{"formula": "rutile stannic oxide", "case": "Sn-site Ag (AgSn), charge 0, spin 1/2, about C2h symmetry, nucleus: Ag with 6 O at 2.02 to 2.17 Å, part of the defect and with the most spin", "xc": "r2SCAN on HSE06 geometries", "remark": "transition-metal guests' couplings missed their lab check; the orbital term is left out, and may be large", "b(¹⁰⁷Ag) (A∥ = a + 2b) [MHz]": -22.6}